DFT results

| compound | case | theory | remark | result |
|---|---|---|---|---|
| clean α-Al2O3(0001) surface | surface Al atom (bonded to 3 O, and to Cl of the adsorbate; 0.6 Å above the adsorbate-free surface's top heavy atom; one of 3 alike) beside reacted PCl3 (split into P (on O) and 3 × Cl (on Al)), at a coverage of 0.73/nm² | r2SCAN ΔSCF on r2SCAN+rVV10 geometries | its lab check passed, but had no case like this; other products may be lower | Al 2p3/2 relative binding energy (substrate line set to zero) 0.10 eV; initial-state Al 2p3/2 chemical shift referenced to the substrate signal -0.17 eV; Al 2p3/2 XPS shift due to final-state effects, measured from the substrate's own peak 0.27 eV |
| insertion WF6(g) + SiH2(g) → W(SiH2F)F5(g) | - | transition-state theory with Eckart tunneling on ωB97M-V//ωB97X-D3(BJ) | this method missed its lab check on rates; may be far slower at low pressure | log10 of the bimolecular rate constant in cm³/(molecule·s) at 100 °C (high-pressure limit) -14.7; log10 of the bimolecular rate constant in cm³/(molecule·s) at 200 °C (high-pressure limit) -14.2; log10 of the bimolecular rate constant in cm³/(molecule·s) at 300 °C (high-pressure limit) -13.8; log10 of the bimolecular rate constant in cm³/(molecule·s) at 400 °C (high-pressure limit) -13.6 |
| wurtzite ZnO with Mg on 50% of the cation sites | (0001) film at -3% biaxial strain, one quasi-random Zn24Mg24O48 cell | PBEsol | the same calculation in r2SCAN+rVV10 missed its lab check | high-frequency dielectric constant perpendicular to the c axis 3.73; high-frequency relative permittivity ε∞ along c 3.87 |
| polar orthorhombic (Pca21) HfO2 with Si on 6.25% of the cation sites | (001) film, εxx = εyy = 0%, single SQS cell (Hf30Si2O64) | r2SCAN+rVV10 | - | Q_Bader(Si), mean 3.30 e; Q_Bader(Hf), mean 2.73 e; Q_Bader(O), mean -1.38 e |
| β-silicon nitride | V_N-Ti_Si, charge -2, spin 1/2, on the N site with 3 Si at a mean 1.74 Å, about Cs symmetry, nucleus: Si with 3 N at 1.78 to 1.81 Å, 2.57 Å from the atom with the most spin, mean of 2 alike | DD-PBE0 on HSE06 geometries | the isotropic part lacks core polarization | isotropic part of the ²⁹Si hyperfine tensor 75.2 MHz; ²⁹Si dipolar hyperfine coupling T (A∥ = a_iso + 2T) -2.10 MHz |
| gas-phase dissociative ionization e⁻ + SiH2(NMe2) → SiH(NMe2)⁺ + H + 2 e⁻ | - | B2GP-PLYP-D3(BJ)//ωB97X-D3(BJ) | not checked against measurements | thermodynamic threshold energy at 0 K 10.06 eV |
| reaction SiCl* → Cl* + Si* on Ni/Si-terminated NiSi(010) (axes b < a < c) | - | optB88-vdW//rev-vdW-DF2 | not checked against measurements | energy of reaction with all species adsorbed separately 0.05 eV |
| Ru(0001) with an adatom | reaction Ru(acac)2* → Ru(acac)2(g) at the added Ru atom (originally bonded to 3 Ru), 1.57 nm² cell | rev-vdW-DF2//r2SCAN+rVV10 | not checked against measurements; its electronic state is in doubt | ΔE_des of the etch product 4.18 eV |